Calculated properties

When tetragonal CuMg3O4 (P4122) is calculated with r²SCAN+U+rVV10, the bulk modulus B is 170 GPa.